DFT results

polar o-phase (Pca21) HfO2 (010) film with 6 layers of metal ions and vacuum on both sides, polar axis along c, 2 NH3 adsorbed on each surface per 26 Å² cell / one-shot HSE06 on r²SCAN+rVV10 orbitals and geometries (remark: this method missed its lab check; sensitive to the arrangement of H; the k-mesh can miss a band edge) / IP (bulk VBM, average of both sides): 6.05 eV
free-standing (110) slab of monoclinic (P21/c) ZrO2 with 8 cation layers, double-sided HF adsorption, 1 per side per 39 Å² cell / r²SCAN+rVV10 (remark: not checked against measurements; sensitive to the arrangement of H; the k-mesh can miss a band edge) / IP (average of both sides): 7.63 eV / electron affinity averaged over both surfaces: 3.37 eV / calculated E_g (counting any surface states): 4.27 eV
free-standing (100) slab of monoclinic (P21/c) Hf0.5Zr0.5O2 with 6 cation layers, hafnium planes alternating with zirconium planes, each surface having 2 oxygen atom(s) per 27 Å² cell replaced with 2 fluorine atoms apiece / one-shot HSE06 on r²SCAN+rVV10 orbitals and geometries (remark: this method missed its lab check; the k-mesh can miss a band edge) / IP (bulk VBM, average of both sides): 8.38 eV